{"compound": "Ti6Cu4In3Pb3", "space_group": "Amm2", "method": "PET-OMat-S (machine-learned potential)", "remark": "doubtful: the cell and its end members may not have kept one structure", "energy of mixing from Ti3Cu2In3 and Ti3Cu2Pb3 in the P-62m structure [meV/atom]": 1.355}